Calculated properties

When an isolated system of one neutral phosphorus atom and one neutral lutetium atom (lowest electronic state found, head-on collision, by centre-of-mass energy) is calculated with scalar-relativistic MP2 (remark: not checked against measurements), the distance of closest approach (at 1 eV) is 1.785 Å, the distance of closest approach (at 3 eV) is 1.710 Å, the distance of closest approach (at 10 eV) is 1.540 Å, the distance of closest approach (at 30 eV) is 1.300 Å, the distance of closest approach (at 100 eV) is 1.038 Å and the distance of closest approach (at 300 eV) is 0.798 Å.